DFT results

[r2SCAN+rVV10] Al₂GeSb₂ (P-42m): cell volume per atom = 27.9 Å³/atom